First-principles data

[r2SCAN] Cl diffusion along the Σ13 (431)[-111] symmetric tilt grain boundary in bcc Mo (remark: this method missed its lab check): Cl–V pair migration energy along [-111] (Mo sites) = 1.90 eV, Cl–V pair migration energy along [2-57] (Mo sites) = 2.16 eV, activation energy for migration of the Cl interstitial or interstitialcy along [-111] = 0.80 eV, activation energy for migration of the Cl interstitial or interstitialcy along [2-57] = 2.51 eV